{"formula": "cesium gold zinc selenide (CsAuZnSe2)", "sg": "Cmme", "case": "+2.25% shear strain between [001] and [100]", "xc": "r2SCAN", "E_strained − E_unstrained [meV per atom]": 0.632, "tangential stress [GPa]": 0.308}
{"formula": "Ti8Mo2NiPt", "sg": "I4/mmm", "case": "-1.5% biaxial strain in the (100) plane", "xc": "PET-OMAD-S (machine-learned potential)", "E_strained − E_unstrained [meV per atom]": 4.227, "mean biaxial stress (tension positive) [GPa]": -3.034}
{"formula": "D03-ordered Fe3Al", "case": "+2.4% biaxial strain in the (111) plane", "xc": "MEAM (force field)", "E_strained − E_unstrained [meV per atom]": 13.30, "mean biaxial stress (tension positive) [GPa]": 7.135}
{"formula": "Li2SnGeSe3S", "sg": "Cm", "case": "+1.6% biaxial strain in the (100) plane, other dimensions held", "xc": "SevenNet-0 (machine-learned potential)", "E_strained − E_unstrained [meV per atom]": 2.512, "mean biaxial stress (tension positive) [GPa]": 0.982}